First-principles data

1. surface reaction B2_ads → 2 B_ads at the Al/Sc-terminated (111) surface of Al3Sc: rev-vdW-DF2 (remark: this method missed its lab check; the surface itself rearranges; an adsorbed atom has sunk below the surface; the saddle has no imaginary mode on a rigid slab) activation barrier from the adsorbed reactant 2.75 eV
2. SiH2(a) → SiH(a) + H(a) on the Si-terminated (112) face of the tetragonal polymorph of WSi2: r²SCAN+rVV10//rev-vdW-DF2 (remark: the same calculation in rev-vdW-DF2 missed its lab check; the barrier may be too low, as DFT didn't follow the whole path) activation barrier from the adsorbed reactant 0.63 eV